{"formula": "β-Ti3Au", "sg": "Pm-3n", "xc": "GGA-PBEsol", "D(E) averaged from about 0.4 eV below to about 0.4 eV above E_F [states/eV per atom]": 1.085}
{"formula": "tetragonal Ta3Al5", "sg": "P4/mmm, #123", "case": "gallium substitutional on aluminum (next to 8 Al and 4 Ta), 1 in every 20 substituted", "xc": "PET-OMAD-S (machine-learned potential)", "energy of substitution [eV]": 0.03}